Calculated properties

thermal Pt ALD on Pt(111) (Pt(acac)2 + SiH4), doses: 10 Pa for 2 s then 100 Pa for 10 s, with 5 s purges, acac: acetylacetonate by a mean-field microkinetic model on optB88-vdW//rev-vdW-DF2 (worse than guessing on published processes) (remark: this model missed its lab check; the model has no sink for the precursor's carbon, so any that stays limits growth; saturation is unsure, as dense layers rebuild the surface; no growth of Pt, with solid SiC favoured; that may be false, as this functional puts deposition too far uphill) -> net Pt gain per ALD cycle at a substrate temperature of 100 °C 0.00 atoms/nm²